Calculated properties

compound & symmetry & case & functional & result \\
\hline
Ti$_4$GaC$_2$S & P$\bar{6}$m2 & (11$\bar{2}$0)-oriented surface, 4.7 Å thick layer & GGA-PBEsol & theoretical band gap 0.00 eV \\
Ga$_3$PAs$_2$ & - & (010) thin film, ~10 Å thick ({10-10} of the parent hexagonal lattice) & optB86b-vdW & IP 5.01 eV \\
wolframite-type MgMoO$_4$ & - & $\mathrm{Ta_{Mo}}$ defect, substituted fraction x = 1/4 & GGA-PBEsol & substitution energy -0.65 eV \\
Co$_5$Ni$_2$ & - & (001) thin film, thickness ≈ 11 Å, indexed as {210} in the underlying cubic cell, Cu substituted for the outermost Co & GGA-PBEsol & magnetic moment 1.13 μB per atom \\
M-YTaO$_4$ & C2/c & $\mathrm{Bi_{Y}}$ defect, substituted fraction x = 1/8 & r2SCAN+D3(BJ)-ATM & substitution energy 7.22 eV \\
RuRh$_3$ & I4/mmm & (100)-oriented surface, 7.5 Å thick layer & r²SCAN & electronic DOS in a window of about ±0.2 eV centered on the Fermi energy 1.646 states/eV per atom \\
AuNTi$_{3}$ & Cmcm & P$_{\mathrm{N}}$, 1/6 substitution & PBEsol+DMFT & long-time d-shell moment in the paramagnet (maximum over sites) 0.162 Bohr magnetons; largest unscreened (instantaneous) d-shell local moment 1.619 Bohr magnetons \\
Zr4AuSnC2 & P-6m2 & Pt substituting for Au, 1 in 4 & r2SCAN+SOC & electronic DOS in a window of about ±0.4 eV centered on the Fermi energy 0.483 states/eV per atom \\
MgSc2Sn2 & P4/mbm & (100) surface, 3.7 Å film & PET-MAD-S 1.6 (machine-learned potential) & surface formation energy 1.20 J m-2 \\
YScPd & P-62m & (10-10) surface, 6.1 Å film & PET-OMAD-S (machine-learned potential) & surface formation energy 1.22 J m-2 \\
MgCN$_2$ & I$\bar{4}$2d & (110)-oriented surface, 6.3 Å thick layer & GGA-PBEsol & surface formation energy 0.33 J m-2 \\
AlAsO4 & Cmmm & (100) surface, 6.0 Å film & GGA-PBEsol & IP 7.99 eV \\